DFT results

Task: estimate the r2SCAN result for Au<sub>3</sub>In<sub>2</sub>NiPd<sub>3</sub> (Cm).
Answer: mass density 13.52 g/cm³, ⟨d<sub>NN</sub>⟩ 2.752 Å, cell parameter a 8.565 Å, unit-cell parameter b 4.142 Å, length of lattice vector c 8.509 Å and ∠(a, c) of the conventional cell 102.8 deg

Task: estimate the PBEsol result for Hf<sub>5</sub>MnZn<sub>5</sub>Zr (Imm2).
Answer: formation energy -0.2 eV per atom